Calculated properties

Compound & Case & Theory & Remark & Result \\
\hline
NH$_2$/NH-terminated a-Si$_3$N$_4$ (4.3 NH$_2$ nm⁻², 4.3 NH nm⁻²) & etch step (*N)2(*NH)SiF + HF(g) → (*N)2SiF2 + *NH2 (HF breaking the Si-N back bond (to *NH), with a neighbouring group of the surface as the proton's relay), site: Si, initial bonds: F 1.61 Å, N 1.70 Å, N 1.78 Å, N 1.82 Å, bond broken: 1.70 Å, cell area: 1.16 nm² & rev-vdW-DF2//r²SCAN+rVV10 & not checked against measurements; one patch of a glass that a learned potential made; one site of one small amorphous model; the surface is metastable, as it has a lower form & adsorption energy before reaction (negative if bound) -0.66 eV \\
gas-phase reaction GeBr2 → GeBr + Br & - & PBE0-D3(BJ) & - & bond dissociation enthalpy at 298 K 334.6 kJ/mol; reaction entropy at 298 K and 1 bar 114 J/(mol K) \\
Si-doped monoclinic ZrO$_2$ (P21/c) with 6.25% of cation sites substituted & ε$_{xx}$ = ε$_{yy}$ = -1% referred to the polar phase's (001) plane, this phase's own lowest-energy orientation, one SQS realization, Zr$_{30}$Si$_2$O$_{64}$ & r²SCAN+rVV10 & not checked against measurements; the monoclinic phase is strongly distorted & mean static permittivity (at fixed strain) 19.0; static permittivity normal to the film (at fixed strain, with its long axis along the film's normal and its twofold axis in the film's plane) 17.1; mean optical permittivity 4.75; lowest principal static permittivity (at fixed strain) 16.6; middle principal static permittivity (at fixed strain) 18.3; highest principal static permittivity (at fixed strain) 22.1 \\
wurtzite GaN(0001) capacitor with short-circuited Ir(111) electrodes & ferroelectric: 8 cation layers, single domain, electrodes: FCC Ir strained to the ferroelectric, interfaces: abrupt & PBEsol on r²SCAN+rVV10 geometries & not checked against measurements & out-of-plane electric field in the film (negative if it opposes the polarization) 2.9 MV/cm \\
Si(CH$_3$)(OH)$_2$–NHSiH$_3$ + H2O (aqueous Si–N cleavage, SiCN cluster model) & model with 3 extra explicit waters, reacting associatively in pure water & B3LYP-D4/C-PCM & this method missed its lab check; ωB97M-V's Si-N barriers are far below those from measured etch rates & Gibbs energy rise at 25 °C (between the two points that set ωB97M-V's barrier) 102.8 kJ/mol \\
Sn(OH)2⁺ formation from gas-phase SnH(OH)2 (e⁻ + SnH(OH)2 → Sn(OH)2⁺ + H + 2e⁻) & - & PBE0-D3(BJ)//ωB97X-D3(BJ) & not checked against measurements & thermochemical threshold energy at 0 K 10.25 eV \\
gas-phase formation of SiH$_2$INHNH$_2$ and HI from SiH$_2$I$_2$ and N$_2$H$_4$ by protonolysis & - & ωB97M-V//ωB97X-D3(BJ) & this method missed its lab check on activation energies; the saddle lies below the separated products & activation enthalpy at 298 K (from separated reactants, singlet path) 4.7 kJ/mol \\
fluorine-covered α-cristobalite SiO$_2$(101) at 4.9 F atoms/nm² & etch step (*O)SiF3 + HCl(g) → *OH + SiClF3(g) (HCl breaking the last Si-O back bond; once the site has reacted with 2 HF), periodic slab with a lateral area of 1.63 nm² & r²SCAN+rVV10 & not checked against measurements & adsorption energy before reaction (negative if bound) -0.30 eV; reaction energy (from the separated reactants to the separated products) 0.47 eV; reaction energy (from the separated reactants to the separated products, at the best site found) 0.37 eV; reaction energy (from the separated reactants to the adsorbed products, before desorption) 0.04 eV; desorption energy of the gaseous product 0.44 eV \\